DFT results

an interstitial O atom close to the interface of a-Al2O3 with bixbyite-type In2O3(001) (1.9 Å into the amorphous Al2O3 from interface 2, bonded to 2 Al + 1 In at charge +2, bonded to 4 Al at charge -2) was studied in DFT-HSE06 (remark: one site in one model; a metastable level; the glass itself may hold the carrier; the defect moves or rebonds away from this site; its depth differs with its charge; this method missed its lab check; includes rebonding), where its vertical level above valence band of bixbyite In2O3 (charge -2 to -1) equals 0.59 eV, its E(q = -1, geometry of q = -2) − E(q = -1, relaxed geometry) equals 1.74 eV and its mass-weighted atomic displacement on charge capture or emission, ΔQ (-1/-2) equals 13.8 amu^½ Å.